First-principles data

Tl2CdBr8 (C2/m)
functional: r2SCAN+rVV10
main component Vzz of the EFG tensor at Tl: -15.6 ×10²¹ V/m²
(Vxx − Vyy)/Vzz at the Tl site: 0.87
main component Vzz of the EFG tensor at Cd: 2.61 ×10²¹ V/m²
(Vxx − Vyy)/Vzz at the Cd site: 0.25

Ba4GeP (P4/mmm)
functional: r2SCAN meta-GGA
Ba local moment: 0.05 Bohr magnetons
Ge local moment: -0.05 Bohr magnetons

Tl5IBr4 (I4/mmm)
functional: r2SCAN+rVV10
ab-plane effective electron mass: 0.34 m_e
effective electron mass in the c direction: 0.57 m_e

NbMnRuRh (F-43m)
functional: r2SCAN + SOC
spin contribution to the magnetization: 0.96 T

Ca3B2N4 (Cmce)
functional: r2SCAN meta-GGA
calculated band gap: 3.0 eV

MgRh3In3 (R-3m)
functional: r2SCAN meta-GGA
unscreened free-carrier plasma energy ħω_p: 3.88 eV
minimum unscreened plasma energy over polarizations: 3.80 eV
lowest plasmon energy: 12.43 eV
plasmonic figure of merit −ε′/ε″ at 633 nm: 0.44
solar absorptivity of the opaque material: 40 %
T_vis of a 10 nm film: 30 %

RbZn2SbH2 (Cmcm)
functional: r2SCAN meta-GGA
calculated minimum direct band gap with spin-orbit coupling: 1.85 eV

Y2Mg2Fe (I4/mmm)
functional: r2SCAN meta-GGA
width of the hyperbolic region: 0.00 eV
mean imaginary part of the interband dielectric function from 800 to 2500 nm: 34

Sc2Ni3Zn (P63/mmc)
functional: r2SCAN meta-GGA
width of the hyperbolic region: 0.00 eV
mean imaginary part of the interband dielectric function from 800 to 2500 nm: 42

Pd4AgAl (P4/mmm)
functional: r2SCAN meta-GGA
Pd 4d contribution to N(EF) in states per eV per Pd atom: 0.40
Ag 4d contribution to N(EF) in states per eV per Ag atom: 0.060
Al 3p contribution to N(EF) in states per eV per Al atom: 0.29

Sn2H3CPO3Cl2 (P-1)
functional: r2SCAN+rVV10
calculated minimum direct band gap with spin-orbit coupling: 3.83 eV

RbGeI3 (Pm-3m)
functional: HSE06 hybrid DFT
calculated min. direct gap: 0.63 eV
calculated fundamental gap including spin–orbit effects: 0.38 eV
calculated minimum direct band gap with spin-orbit coupling: 0.38 eV

Ag6TaVSe8 (P-4m2)
functional: r2SCAN+rVV10
ratio of bulk to shear moduli (K/G): 2.79
compressional wave velocity: 2.54 km/s
transverse sound velocity: 1.25 km/s
mean acoustic wave velocity: 1.40 km/s
ΘD: 136 K
minimum phonon thermal conductivity: 0.30 W/m·K

Na2LiCrH6 (Fm-3m)
functional: HSE06 hybrid DFT
calculated min. direct gap: 5.08 eV

In2GeF6 (P-3m1)
functional: r2SCAN shifted to the HSE06 gap
E_onset (direct absorption, α = 1/μm): 4.67 eV
calculated onset energy in excess of the band gap Eg: 0.16 eV
E_onset (direct absorption, α = 10/μm): 4.86 eV
optical absorption coefficient for vertical transitions at a wavelength of 589 nm: 0.00 per μm
limiting efficiency of a 0.5-micrometre-thick solar cell based on the direct absorption spectrum: 0.0 %

C2H3AgN6O2 (P21/c)
functional: r2SCAN+rVV10
calculated min. direct gap: 2.54 eV